{"compound": "Ni₃Al₄", "space_group": "No. 12", "method": "PBEsol", "density of states within about 0.2 eV of the Fermi level [states/eV per atom]": 0.489}